## lanthanum nickel borocarbide (space group I4/mmm), after r2SCAN structural relaxation
HSE results
ballistic conductance per area (across the (001) plane): 0.421 ×10¹⁵ S/m²
ballistic conductance per area (across the (100) plane): 0.689 ×10¹⁵ S/m²
ballistic conductance per area (across the (110) plane): 0.685 ×10¹⁵ S/m²
ballistic conductance per area (across the (101) plane): 0.664 ×10¹⁵ S/m²
ballistic conductance per area (across the (111) plane): 0.673 ×10¹⁵ S/m²

## alpha-aluminium oxide (space group R3̄c), magnesium-hydrogen pair (Mg_Al–Hᵢ), charge 0, atom: O with 3 Al at 1.81 to 1.93 Å and 1 Mg at 1.87 Å, 1.9 Å from the defect
HSE06 ΔSCF on r2SCAN geometries results
remark: such values missed their lab check
core-level O 1s binding-energy shift (relative to the perfect crystal): -0.43 eV

## O₂ molecule at an interstitial site in amorphous InGaZnO with an In:Ga:Zn ratio of 2:1:1, charge -2, as a peroxide ion, with O bonded to Zn at 2.00 Å, In at 2.20 Å, and O bonded to Ga at 1.88 Å
r²SCAN results
remark: a learned potential made the glass
O-O bond length: 1.504 Å
highest harmonic wavenumber of the defect's atoms, with the host held: 857 cm-1
mean Bader charge of that O: -0.72 e

## second activated complex formed as HF splits the boron–nitrogen bond of B(OH)₂-NHSiH₃ (a cluster mimicking SiBN) in aqueous solution, 3 further explicit waters, etchant at 1 mol/L, associative path; at this point: 2 H transfers
B3LYP-D4/C-PCM results
B-N distance (bond to the leaving group): 1.542 Å
magnitude of the imaginary frequency: 748 cm-1

## aluminium nitride (space group P6₃mc), ordered alloy with zinc at a site fraction x = 1/8 on the aluminum sublattice, B4 parent lattice, cell formula Al₇ZnN₈, cell symmetry P3m1, total charge 0, shear plane (101̄0), shear direction [1̄21̄0], all other stresses zero
r²SCAN results
magnetic moment (per 16-atom cell, at 0% shear strain): 1 μB
magnetic moment (per 16-atom cell, at 1.4% shear strain): 1 μB
magnetic moment (per 16-atom cell, at 3.5% shear strain): 1 μB
magnetic moment (per 16-atom cell, at 7% shear strain): 1 μB
magnetic moment (per 16-atom cell, at 10.5% shear strain): 0.99 μB
magnetic moment (per 16-atom cell, at 14% shear strain): 0.96 μB

## cluster of 6 Sb atoms on Si(111) with each top Si atom bonded to one CH₃, lowest-energy 2D structure, lying flat
r2SCAN+rVV10 results
shortest Sb-Sb distance within the cluster: 2.68 Å
shortest distance to a surface H atom: 3.33 Å
net Bader charge on the cluster: 0.01 e
net Hirshfeld spin moment on the cluster: 1.8 μB
adhesion energy against the free cluster frozen in this shape (positive if bound): 0.77 eV

## MeSO3H adsorbed on amorphous SiO2 with 4.1 F per nm², not dissociated, surface concentration 0.69E14 cm-2
r2SCAN+rVV10 results
remark: one small patch, and a learned potential made the glass; the surface is metastable, as it has a lower form
deformation energy of the surface: 0.05 eV
deformation energy of the adsorbate: 0.02 eV
interaction energy of the deformed adsorbate and surface: -0.76 eV
nonlocal dispersion term of the adsorption energy: -0.30 eV

## baddeleyite-type hafnium dioxide, vacant O lattice site, three-coordinate oxygen site, charge state +2, without electron-phonon scattering, orientationally averaged
HSE06 (partly with r2SCAN force constants) + T-matrix and Boltzmann transport results
remark: the same calculation in r2SCAN missed its lab check on dopants that give free carriers; the defect's scattering is probably a little low; the host's anharmonic force constants fit less well than usual; a lower structure may have been missed; this charge state may not be the stable one
threshold defect concentration (lowering the lattice thermal conductivity at 300 K by 10%): 4.7e+19 cm⁻³
threshold defect concentration (lowering the lattice thermal conductivity at 300 K by 50%): 7.4e+20 cm⁻³